GaN, Co substitutional on Ga (Co$_\text{Ga}$), net spin 4 μB at charge 0 and 3 μB at charge -1 / r²SCAN (remark: this method missed its lab check) / (0/-1) acceptor level above the valence band 1.26 eV / (0/-1) acceptor level below the conduction band 1.10 eV
ferroelectric orthorhombic HfO$_2$, Ta interstitial defect (Ta$_\text{i}$) / HSE (remark: a lower state may be missing; spin-orbit coupling matters here, and is left out; less sure for a partly filled d or f shell; the host's gap may be too narrow; this method missed its lab check) / (+4/+3) transition level above the valence band 3.14 eV / (+4/+3) transition level below the conduction band 2.93 eV / (+1/-1) transition level above the valence band 5.14 eV / (+1/-1) transition level below the conduction band 0.93 eV
Pd on Mo's site in free-standing monolayer 2H-MoS2 / HSE (remark: such values missed their lab check) / (0/-1) acceptor level above the valence band 1.61 eV / (0/-1) acceptor level below the conduction band 0.61 eV / absolute (0/-1) transition level (vacuum level = 0) -4.77 eV / (-1/-2) double acceptor level above the valence band 2.63 eV / (-1/-2) double acceptor level below the conduction band -0.41 eV / absolute (-1/-2) transition level (vacuum level = 0) -3.75 eV
alpha-Al$_2$O$_3$ in R$\bar{3}$c, no. 167, native O interstitial (O$_\text{i}$), net spin 1 μB at charge +1 and 0 μB at charge 0 / HISS (remark: this method missed its lab check) / (+1/0) donor level above the valence band 1.71 eV / (+1/0) donor level below the conduction band 7.73 eV
Fe interstitial impurity inside a free-standing trigonal-prismatic (2H) WS$_2$ monolayer / HSE (remark: the same atoms are lower as another defect; such values missed their lab check) / (+2/+1) double donor level above the valence band -0.40 eV / (+2/+1) double donor level below the conduction band 2.76 eV / absolute (+2/+1) transition level (vacuum level = 0) -6.51 eV / (+1/-1) transition level above the valence band 1.41 eV / (+1/-1) transition level below the conduction band 0.95 eV / absolute (+1/-1) transition level (vacuum level = 0) -4.71 eV
AlAs, Cl interstitial defect (Cl$_\text{i}$) / HSE (remark: a lower state may be missing; this method missed its lab check) / (+1/-1) transition level above the valence band 1.09 eV / (+1/-1) transition level below the conduction band 1.00 eV
monoclinic ZrO2 in P21/c, Mg on Zr's site, in its lowest form at each charge / DD-r2SCAN (remark: not checked against measurements) / (0/-2) transition level above the valence band 1.68 eV / dε(0/-2)/dP, referenced to the VBM 6 meV/GPa / ∂(E$_{CBM}$ − ε(0/-2))/∂P -4 meV/GPa
beta-Si3N4 in P63/m, interstitial B / G0W0 from r2SCAN + r2SCAN relaxation energies (remark: a lower state may be missing; the guest may have taken a host atom's site; the host's gap may be too narrow; not converged with the cell's size; not checked against measurements) / (+2/+1) double donor level above the valence band 1.67 eV / (+1/0) donor level above the valence band 3.85 eV
zincblende BP, Cr substitutional on B (Cr$_\text{B}$) / HSE (remark: less sure for a partly filled d or f shell; this method missed its lab check) / (+1/0) donor level above the valence band 0.76 eV / (+1/0) donor level below the conduction band 1.20 eV / (0/-1) acceptor level above the valence band 1.57 eV / (0/-1) acceptor level below the conduction band 0.39 eV
4H-SiC, F substitutional on C (F$_\text{C}$), on the 2b site with 4 Si neighbours at a mean 1.88 Å / G0W0 from r2SCAN + r2SCAN relaxation energies (remark: the host's gap may be too narrow; not converged with the cell's size; not checked against measurements) / (+1/0) donor level above the valence band 2.86 eV
InGaZnO$_4$ in P2/m, no. 10, vacancy–Si defect pair (V$_\text{O}$–Si$_\text{Ga}$), with its cations ordered, on the O site with 1 Ga + 3 In neighbours at a mean 2.15 Å, net spin 1 μB at charge +2 and 0 μB at charge +1, in a metastable form at charge +1 / DD-r2SCAN (remark: one charge is never the lowest (negative U); the pair isn't bound at some charges) / (+2/+1) double donor level above the valence band 3.32 eV / (+2/+1) double donor level below the conduction band 0.76 eV
Si, H at a substitutional site (H$_\text{Si}$) / HSE (remark: a charge may not be stable; this method missed its lab check) / (-1/-2) double acceptor level above the valence band 1.10 eV / (-1/-2) double acceptor level below the conduction band 0.04 eV
ordered Hf$_{0.5}$Zr$_{0.5}$O$_2$ in Cmmm, no. 65, Bi substitutional on Zr (Bi$_\text{Zr}$) / DD-RSH-CAM (remark: spin-orbit coupling matters here, and is left out; this method missed its lab check) / (+1/-1) transition level above the valence band 2.86 eV / (+1/-1) transition level below the conduction band 3.59 eV
P-for-Se substitution in a freestanding 1T-phase ZrSe$_2$ monolayer / rev-vdW-DF2 (remark: depends on the cell's size; one charge is never the lowest in HSE06 (negative U); such values missed their lab check) / (+1/0) donor level above the valence band -0.46 eV / (+1/0) donor level below the conduction band 0.92 eV / absolute (+1/0) transition level (vacuum level = 0) -6.22 eV
Y_ad on free-standing ML h-BN / rev-vdW-DF2 (remark: the electrons may not be bound; such values missed their lab check) / (0/-1) acceptor level above the valence band 4.31 eV / absolute (0/-1) transition level (vacuum level = 0) -1.66 eV
bixbyite In2O3 in Ia-3, Bi on In's site, on the 24d site with 6 O neighbours at a mean 2.19 Å / G0W0 from r2SCAN + r2SCAN relaxation energies (remark: spin-orbit coupling matters here, and is left out; the host's gap may be too narrow; not converged with the cell's size; not checked against measurements) / (+2/+1) double donor level above the valence band 1.64 eV / (+1/0) donor level above the valence band 1.92 eV